With HSE06, we obtain for LiCaP (Pnma) a calculated minimum vertical gap between the valence and conduction bands of 2.03 eV.